Simulation summary

## BeCdGe2As4 [I-4], +2% uniaxial strain along [001], other dimensions held
HSE06 results
⟨dNN⟩: 2.389 Å
shortest Ge nearest-neighbour distance: 2.451 Å
longest Ge bond length in the first coordination shell: 2.481 Å

## orthorhombic HfSiGe2O8 [Cmmm, No. 65], lattice fixed to that of HfTiGe2O8
r2SCAN results
⟨dNN⟩: 1.884 Å
average Si-site bond length (6 nearest neighbors): 1.856 Å

## rhombohedral ordered Cd0.6Mg0.4Se [R3m, No. 160], +1.2% [1-100]/[11-20] shear strain
HSE06 results
⟨dNN⟩: 2.614 Å
shortest Mg nearest-neighbour distance: 2.576 Å
longest Mg bond length in the first coordination shell: 2.609 Å

## tetragonal NiRh2 [I4/mmm, No. 139], lattice fixed to that of IrRh2
r2SCAN results
⟨dNN⟩: 2.665 Å
average Ni-site bond length (12 nearest neighbors): 2.676 Å

## beta-BeO, (100) plane strained biaxially by +2.4%, remaining dimensions unchanged
r2SCAN results
⟨dNN⟩: 1.645 Å
shortest O nearest-neighbour distance: 1.645 Å
longest O bond length in the first coordination shell: 1.707 Å

## rhombohedral ordered MgS0.5Te0.5 [R3m, No. 160], +3% [1-100]/[0001] shear strain
r2SCAN results
⟨dNN⟩: 2.560 Å
shortest Te nearest-neighbour distance: 2.713 Å
longest Te bond length in the first coordination shell: 2.788 Å

## HfTiCoNi [Amm2], on the lattice of HfZrCoNi
r2SCAN results
⟨dNN⟩: 2.619 Å
average Ti-site bond length (7 nearest neighbors): 2.662 Å

## TaCo2Al [Fm-3m], -2.25% uniaxial strain along [110], other dimensions held
r2SCAN results
⟨dNN⟩: 2.524 Å
shortest Co nearest-neighbour distance: 2.522 Å
longest Co bond length in the first coordination shell: 2.567 Å

## cubic NiF3 [Pm-3m, No. 221], lattice fixed to that of TiF3
r2SCAN results
⟨dNN⟩: 1.956 Å
average Ni-site bond length (6 nearest neighbors): 1.956 Å

## ilmenite-type ZnSiO3 [R-3, No. 148], [1-100] axis strained by -2.25%, remaining dimensions unchanged
HSE06 results
⟨dNN⟩: 1.795 Å
shortest Si nearest-neighbour distance: 1.749 Å
longest Si bond length in the first coordination shell: 1.806 Å

## hexagonal Mo6RuAlC4 [P-6m2, No. 187], lattice fixed to that of Ti6RuAlC4
r2SCAN results
⟨dNN⟩: 2.217 Å
average distance from the Mo site to the atoms in its nearest-neighbour shell: 2.140 Å

## monoclinic LiO8 [C2, No. 5], (001) plane strained biaxially by -2.4%, remaining dimensions unchanged
r2SCAN results
remark: doubtful
⟨dNN⟩: 1.315 Å
shortest O nearest-neighbour distance: 1.206 Å
longest O bond length in the first coordination shell: 1.231 Å

## trigonal Hg6SSe4Te [P3m1, No. 156], lattice fixed to that of Cd6SSe4Te
r2SCAN results
⟨dNN⟩: 2.643 Å
average Hg-site bond length (4 nearest neighbors): 2.671 Å

## orthorhombic Lu3GeSe2 [Immm, No. 71], lattice fixed to that of Sc3GeSe2
PBEsol results
⟨dNN⟩: 2.687 Å
average Lu-site bond length (6 nearest neighbors): 2.710 Å

## MoGeO2 [C2/m], -3% biaxial strain in the (010) plane, other dimensions held
r2SCAN results
⟨dNN⟩: 2.029 Å
shortest Mo nearest-neighbour distance: 2.083 Å
longest Mo bond length in the first coordination shell: 2.087 Å

## MgZnO2 [P4/mmm], +1% uniaxial strain along [110], other dimensions held
r2SCAN results
⟨dNN⟩: 2.117 Å
shortest O nearest-neighbour distance: 2.117 Å
longest O bond length in the first coordination shell: 2.143 Å

## monoclinic Mg2CdZnTe4 [Cm, No. 8], [010] axis strained by +1.5%, remaining dimensions unchanged
r2SCAN results
⟨dNN⟩: 2.744 Å
shortest Te nearest-neighbour distance: 2.680 Å
longest Te bond length in the first coordination shell: 2.849 Å

## tetragonal Au5InF8 [I-4, No. 82], lattice fixed to that of Ag5InF8
PBEsol results
⟨dNN⟩: 2.214 Å
average distance from the Au site to the atoms in its nearest-neighbour shell: 2.692 Å

## tetragonal SrCr2C2 [I4/mmm, No. 139], (001) plane strained biaxially by +1%, remaining dimensions unchanged
r2SCAN results
⟨dNN⟩: 2.256 Å
shortest Sr nearest-neighbour distance: 3.262 Å
longest Sr bond length in the first coordination shell: 3.713 Å

## rhombohedral InSbTe3 [R3m, No. 160], +3% [1-100]/[0001] shear strain
r2SCAN+D3(BJ) results
⟨dNN⟩: 2.955 Å
shortest In nearest-neighbour distance: 2.884 Å
longest In bond length in the first coordination shell: 3.213 Å

## Pt2Cu3 [R-3m], +2.4% biaxial strain in the (0001) plane, other dimensions held
r2SCAN results
⟨dNN⟩: 2.612 Å
shortest Pt nearest-neighbour distance: 2.670 Å
longest Pt bond length in the first coordination shell: 2.757 Å

## cubic ZrVW4 [F-43m, No. 216], lattice fixed to that of ZrNbW4
r2SCAN results
⟨dNN⟩: 2.821 Å
average V-site bond length (16 nearest neighbors): 3.166 Å

## trigonal Hf3V2CN4 [P3m1, No. 156], lattice fixed to that of Nb3V2CN4
PBEsol results
⟨dNN⟩: 2.132 Å
average Hf-site bond length (6 nearest neighbors): 2.217 Å

## tetragonal CaAuZn2Sn [I4mm, No. 107], lattice fixed to that of CaAuZn2Ge
r2SCAN results
⟨dNN⟩: 2.669 Å
average Sn-site bond length (5 nearest neighbors): 2.591 Å

## monoclinic Al4NP2As [Cm, No. 8], lattice fixed to that of Ga4NP2As
r2SCAN results
⟨dNN⟩: 2.162 Å
average distance from the Al site to the atoms in its nearest-neighbour shell: 2.237 Å

## hexagonal WCo5 [P-62m, No. 189], lattice fixed to that of CuCo5
r2SCAN results
⟨dNN⟩: 2.441 Å
average W-site bond length (12 nearest neighbors): 2.502 Å

## monoclinic Cd3PBrI2 [Pm, No. 6], [010] axis strained by +1.5%, remaining dimensions unchanged
r2SCAN results
⟨dNN⟩: 2.647 Å
shortest Br nearest-neighbour distance: 2.812 Å
longest Br bond length in the first coordination shell: 2.874 Å

## CuHfSn [P63mc], on the lattice of CuTiSn
r2SCAN results
⟨dNN⟩: 2.636 Å
average Hf-site bond length (14 nearest neighbors): 2.963 Å

## ThCdNAs [R-3m], +1.5% uniaxial strain along [11-20], other dimensions held
HSE06 results
⟨dNN⟩: 2.445 Å
shortest Th nearest-neighbour distance: 2.268 Å
longest Th bond length in the first coordination shell: 2.499 Å

## Be2Cd2ZnHgS6 [Cm], +2.25% shear strain between [100] and [010]
r2SCAN results
⟨dNN⟩: 2.279 Å
shortest Cd nearest-neighbour distance: 2.475 Å
longest Cd bond length in the first coordination shell: 2.536 Å

## rhombohedral Hf2In2N [R-3m, No. 166], lattice fixed to that of Ti2In2N
r2SCAN results
⟨dNN⟩: 2.367 Å
average Hf-site bond length (3 nearest neighbors): 2.184 Å

## CaPtLi2 [P4/mmm], on the lattice of CaPtAu2
r2SCAN results
⟨dNN⟩: 2.952 Å
average Li-site bond length (12 nearest neighbors): 2.956 Å